{"formula": "double perovskite barium yttrium tantalate", "sg": "Fm-3m, no. 225", "xc": "r2SCAN", "atomic volume [Å³/atom]": 15.2}
{"formula": "ScAl3O6", "sg": "Cm", "xc": "MACE-MPA-0 (machine-learned potential)", "atomic volume [Å³/atom]": 9.9}
{"formula": "ordered Mg₀.₅Zn₀.₅S", "sg": "Pmc2₁, no. 26", "xc": "MACE-MPA-0 (machine-learned potential)", "atomic volume [Å³/atom]": 21.7}
{"formula": "ordered Mg₀.₅Zn₀.₅O", "sg": "R-3m, no. 166", "xc": "PBE", "atomic volume [Å³/atom]": 9.9}